DFT results

We ran DFT-LDA on a lead substitutional on germanium in cubic Mg2GeO4 (Fd-3m, No. 227) (1/8 substitution) (remark: doubtful: it includes the strain energy of another functional's geometry) and found that its substitution energy is 3.3 eV.

We ran r2SCAN+rVV10 on a (100)-oriented surface of tetragonal ZrTiCu (P4/nmm, No. 129) (t_film = 7.6 Å) and found that its density of states within about 0.2 eV of the Fermi level is 1.059 states/eV per atom.

When a neutral vacancy on the platinum sublattice (next to 12 Pt) in tetragonal MoPt7 (I4/mmm, No. 139) (Pt-rich case, periodic cell with 40 atoms) is calculated with r2SCAN meta-GGA, the formation energy is 1.0 eV.

We ran SevenNet-0 (machine-learned potential) on orthorhombic MgRh2In (Cmcm, No. 63) and found that its volume is 16 Å³ per atom.

We ran r2SCAN meta-GGA on a (100) surface slab of LaPdGe2Si (~11 Å thick, indexed on the ordered crystal's axes) and found that its work function is 3.9 eV.

We ran r2SCAN meta-GGA on an iron substitutional on silicon in C40 CrSi2 (1/18 substitution) and found that its substitution energy is 1.1 eV.

When a (110)-oriented surface of tetragonal ordered Hf1.5Zr0.5Pd (P4mm, No. 99) (t_film = 9.3 Å) is calculated with DFT (PBEsol), the theoretical band gap is 0.0 eV.

When a (11-20)-oriented surface of rhombohedral HgInPSe (R3m, No. 160) (t_film = 12.6 Å) is calculated with WC, the electron affinity is 4.4 eV.

When a (110)-oriented surface of tetragonal Ag4Sn (I4/m, No. 87) (t_film = 13.8 Å) is calculated with PET-MAD-S 1.6 (machine-learned potential), the surface energy is 1.0 J/m².

We ran DFT (PBEsol) on triclinic Cu4In4Te3SeS4 (P1, No. 1) and found that its volume is 24 Å³ per atom.

We ran r2SCAN meta-GGA on a zinc substitutional on iron in monoclinic MnFePt2Ni4 (C2/m, No. 12) (1/4 substitution) and found that its substitution energy is -0.5 eV.

When orthorhombic Zr2TiN (Immm, No. 71) is calculated with vdW-DF-C09, the density of states within about 0.2 eV of the Fermi level is 0.789 states/eV per atom and the mean Fermi velocity is 2.849 10⁵ m/s.

When the (100) surface of Zr4NbN4 (I4/m) (10.6 Å film) is calculated with r2SCAN+D3(BJ)+SOC, the density of states within about 0.2 eV of the Fermi level is 0.395 states/eV per atom.

We ran HSE06 hybrid DFT on Hg substituting for In in InGa2AlP4 (Pm) (1 in 4) and found that its theoretical widest gap near the Fermi level is 1.679 eV and its theoretical gap between filled and empty levels is 0.000 eV.

When Sc3AgIn2 (P4/mmm) is calculated with DFT-LDA, the theoretical band gap is 0.0 eV.

When a platinum substitutional on copper in tetragonal MgTiCu4In2 (P4/mmm, No. 123) (1/16 substitution) is calculated with r2SCAN meta-GGA, the substitution energy is -1.4 eV.